r2SCAN+rVV10 predicts that the antipolar Pbca phase of ZrO2 with Sr substituted on 6.25% of the cation sites and 3.12% of the O sites vacant for charge compensation (epitaxially strained to the (111) plane of the polar phase at 0% biaxial strain, in its own lowest-energy orientation, single Zr30Sr2O62 SQS) has an average Bader charge of Sr of 1.61 e, an average Bader charge of Zr of 2.68 e and an average Bader charge of O of -1.35 e.